Calculated properties

ordered Sn₀.₅Ge₀.₅ [F-43m, no. 216], at 6 GPa
functional: revPBE
volume: 27.6 Å3/atom

BiSbTe3, sheet
functional: GGA-PBEsol
lowest q = 0 optical phonon frequency ν_opt (minus sign if imaginary): 42.82 cm⁻¹

ordered TiSi₀.₅Sn₀.₅ [Pmmm, no. 47]
functional: GGA-PBEsol
enthalpy of formation: -0.37 eV/atom

ordered In₀.₇₅Ga₀.₂₅Sb [P-43m, no. 215]
functional: LDA
lattice parameter a: 6.362 Å
ρ: 5.811 g cm⁻³
mean nearest-neighbour (NN) spacing: 2.706 Å

rutile SnO₂ [P4₂/mnm, no. 136]
functional: HSEsol
calculated Eg (direct): 2.254 eV
measured: band gap = 3.5 eV (n-type electrode)

fluorite CdF2 [Fm-3m], -1% biaxial strain in the (111) plane
functional: GGA-PBE
lattice parameter a: 5.482 Å
ρ: 6.066 g cm⁻³
mean nearest-neighbour (NN) spacing: 2.363 Å
min. Cd–1NN distance: 2.363 Å
longest Cd–X distance (X = first-shell neighbor): 2.406 Å
lattice strain perpendicular to the (111) planes: 1.472 %
measured: unstrained CdF2 (Fm-3m): density = 6.33 g/cm³ (298 K); unstrained CdF2 (fluorite, Fm-3m): a = 5.389 Å

KZnInH6 [P-6m2]
functional: MACE-MPA-0 (machine-learned potential)
lowest q = 0 optical phonon frequency ν_opt (minus sign if imaginary): -202.9 cm⁻¹

orthorhombic Ba₂SiO₄ [Pnma, no. 62], at 8 GPa
functional: LDA
calculated Eg (direct): 5.085 eV